DFT results

HSE12 run on Zn₂NbTi (space group P4/mmm, No. 123) finished: elastic stiffness c13 = 103.8 GPa, elastic stiffness c33 = 193.0 GPa, elastic stiffness c44 = 124.6 GPa, VRH Poisson's ratio = 0.272, longitudinal sound speed in the polycrystalline material = 5.700 km/s, S-wave velocity of the polycrystalline material = 3.192 km/s
hybrid DFT (HSE06) run on PtZnLa₂O₆ (space group R-3, No. 148) finished: formation energy per atom = -2.29 eV/atom
HSE06+BSE run on ScKO₂ (space group P6₃/mmc, No. 194), on the lattice of RbScO2 finished: refractive index n at 589 nm with electron-hole interaction = 2.035
DFT (r2SCAN) run on CaMg2As2O8 (space group P-3) finished: min. optical phonon freq. at Γ (imag. as negative) = 75.46 cm-1, average high-frequency dielectric constant = 2.586, directionally averaged long-wavelength refractive index = 1.608, extraordinary minus ordinary refractive index = -0.003
PET-OMAD-S (machine-learned potential) run on Au2CdSnTe4 (space group I-42m) finished: volume per atom = 32.7 A^3/atom
hybrid DFT (HSE06) run on CrRh2 (space group P63/mmc) finished: bulk elastic modulus = 280 GPa
SCAN+rVV10 run on PtTeBr₂ (space group P2₁/m, No. 11) (remark: doubtful: it includes the strain energy of another functional's geometry) finished: formation energy per atom = -0.58 eV/atom
r2SCAN+D3(BJ) run on W₃NbS₂Se₆ (space group P3m1, No. 156) finished: N(E) within ~0.4 eV of EF = 0.208 states/eV per atom
HISS run on RhZnF₆ (space group R-3, No. 148), +1.6% biaxial strain in the (0001) plane finished: net spin moment = 0.12 μB per atom
hybrid DFT (HSE06) run on MoNaLiSe₄ (space group I-4, No. 82) finished: calculated Eg^dir = 2.037 eV
DFT (r2SCAN) run on MgCdSi2Sb2P2 (space group C2) finished: theoretical density = 4.100 g/cc, average nearest-neighbour interatomic distance = 2.438 Å, a = 8.473 Å, unit-cell parameter b = 11.15 Å, cell length c = 5.897 Å, lattice angle β of the conventional cell = 133.6 deg
DFT-PBEsol run on TiW₃C₂Si₂ (space group P3m1, No. 156) finished: elastic stiffness c33 = 345.7 GPa, elastic stiffness c44 = 182.3 GPa, VRH Poisson's ratio = 0.300, longitudinal sound speed in the polycrystalline material = 5.864 km/s, S-wave velocity of the polycrystalline material = 3.132 km/s, Debye temperature (elastic) = 447.3 K
r2SCANh run on PbRbSbCl₆ (space group P312, No. 149), at 1.5 GPa finished: calculated bandgap energy = 3.79 eV
PET-OMat-S (machine-learned potential) run on Bi₂SnSr₂ (space group Cmc2₁, No. 36) finished: min. optical phonon freq. at Γ (imag. as negative) = 25.54 cm-1
hybrid DFT (HSE06) run on YCo2SiSb (space group I4mm) finished: net spin moment = 0.61 μB per atom
DFT-PBEsol run on cubic cadmium(II) selenide (space group F-43m, No. 216), -1% uniaxial strain along [110] finished: calculated bandgap energy = 0.41 eV; vs experiment: unstrained CdSe (zincblende, F-43m): band gap 1.7 eV (300 K)
HSE12 run on LaFeAl4Ge2 (space group R-3m) finished: N(E) within ~0.2 eV of EF = 0.244 states/eV per atom
DFT (r2SCAN) run on LuAcS₃ (space group Cmcm, No. 63) finished: calculated Eg^dir = 1.758 eV
hybrid DFT (HSE06) run on ordered Si₀.₅Ge₀.₅ (space group P-6m2, No. 187), at 3 GPa finished: calculated Eg^dir = 1.272 eV
DFT (r2SCAN) run on AgH3NI (space group P21/m) finished: avg. distance from I to its 4 NNs = 2.850 Å
rVV10 run on PtZrS₃Te (space group P3m1, No. 156), +1% biaxial strain in the (0001) plane, other dimensions held finished: min. optical phonon freq. at Γ (imag. as negative) = 26.79 cm-1
DFT (r2SCAN) run on Cu₄PtHf (space group F-43m, No. 216) finished: electron-phonon coupling parameter = 0.122, electron mean free path at 300 K = 17.13 nm
CHGNet 0.3.0 (machine-learned potential) run on Al4AsS3 (space group I4/mmm), +2.4% uniaxial strain along [001] finished: E(ε) − E(0) = 4.443 meV/atom, uniaxial stress (+ tensile, − compressive) = 3.158 GPa
DFT-PBEsol run on FePd2Cu (space group P4/mmm) finished: formation energy per atom = -0.08 eV/atom